Computed values

r2SCAN gives the recoil ejection of Cl from the surface of hydroxylated monoclinic HfO2(-111) (2.3 terminal and 2.3 bridging OH per nm²) with 0.8 HCl per nm² added (chlorine at the very top of the slab, attached through 1 Cl–Hf bond, recoiling perpendicularly outward, 0 K, 1.31 nm² cell) a d(Cl–Hf) for the bond to the surface before the kick of 2.49 Å, a Bader effective charge of the struck chlorine atom before momentum transfer of -0.71 e and an average net atomic charge (Bader) per Hf atom bonded to it before the recoil is applied of 2.64 e.